First-principles data

Q: What does LAK on r2SCAN geometries give for an O atom (bonded to 1 In, 1 Ga and 2 Zn at 1.94 to 2.17 Å) in amorphous InGaZnO4 of low density (5.53 g/cm³) (defect-free, quenched sample 3) (remark: such values missed their lab check; a learned potential made the glass; the sign means little, as η is near 1)?
A: The ¹⁷O quadrupolar coupling constant C_Q is 2.23 MHz.